First-principles data

DFT-r2SCAN run on gamma-TiAl [P4/mmm], aluminum-site germanium, 1 in every 16 substituted finished: energy of substitution = -0.30 eV
MS-B86bl run on vanadium oxide (V₂O₅) [C2/m], oxygen-site nitrogen (3-fold site), 1 in every 20 substituted (remark: doubtful: it includes the strain energy of another functional's geometry) finished: energy of substitution = 4.53 eV
SevenNet-0 (machine-learned potential) run on tantalum molybdenum silicide (TaMoSi) [P-62m], silicon-site arsenic (6-fold site), 1 in every 9 substituted finished: energy of substitution = 0.41 eV
DFT-PBEsol run on CuHfNS [R-3m], sulfur-site iodine, 1 in every 8 substituted finished: energy of substitution = 1.81 eV